Computed values

| Crystal | Symmetry | Method | Remark | Result | lab value |
|---|---|---|---|---|---|
| Pd4Si3Ge | R3 | PW91 | doubtful: it includes the strain energy of another functional's geometry | energy of mixing from PdSi and PdGe in the P213 structure 5.938 meV/atom | - |
| MgZnO2 | P3m1 | HSE06@PBE | - | computed widest gap near the Fermi level 3.086 eV; computed gap between filled and empty levels 3.086 eV | Mg0.5Zn0.5O (alloy): band gap 4.5 eV (film, metastable solid solution) |
| 2H-MoTe2 | P63/mmc | rVV10 | - | lattice constant a 3.598 Å; lattice constant c 14.24 Å | a = 3.519, c = 13.964 Å (2H, slightly Te-deficient, MoTe2-x with x 0.01 to 0.1) |
| Ti-Re-Fe-Co compound TiReFeCo | P4mm | PET-OMat-S (machine-learned potential) | - | shear modulus (Hill average) 54.05 GPa; Young's modulus (Hill average) 147.2 GPa; elastic constant C11 221.1 GPa; elastic constant C12 175.2 GPa; elastic constant C13 153.1 GPa; elastic constant C33 201.7 GPa | - |